Computed values

amorphous ternary oxide containing gallium and zinc in a mole ratio of 2 to 1, O atom (bonded to 3 Ga; 2.93 Å from the defect) at interstitial H (charge -1; as H on metal; nearest metals Ga at 1.6 Å, Zn at 1.8 Å, Ga at 2.9 Å, Ga at 3.2 Å and Zn at 3.2 Å) by r2SCAN (remark: not checked against measurements; a learned potential made the glass; usually not the lowest form at this charge; includes a lasting rearrangement of the glass; without the cell's charged background, about 0.2 eV higher per unit of positive charge; with the core hole its sign may differ) => initial-state O 1s core-level shift (CLS) from the mean O binding energy in the defect-free film 0.34 eV, initial-state chemical shift of the O 1s XPS binding energy from the same atom's defect-free value -0.23 eV
amorphous phase of InGaZnO4 (270 K/ps quench), O atom (bonded to 1 In and 3 Zn; 2.70 Å from the defect) at an O vacancy holding one H (charge +1; as H on metal; the missing O was bonded to 2 In, 1 Ga and 1 Zn; nearest metals Ga at 1.8 Å, In at 2.2 Å, In at 2.3 Å, Zn at 2.4 Å and In at 3.6 Å) by r2SCAN (remark: not checked against measurements; a learned potential made the glass; without the cell's charged background, about 0.2 eV higher per unit of positive charge; with the core hole its sign may differ) => initial-state O 1s core-level shift (CLS) from the mean O binding energy in the defect-free film 0.79 eV, initial-state chemical shift of the O 1s XPS binding energy from the same atom's defect-free value 0.52 eV